{"formula": "NaAgInBr6", "sg": "P312, #149", "xc": "r2SCAN+rVV10", "magnetization [T]": 0.045, "spin polarisation P(E_F) [%]": -98}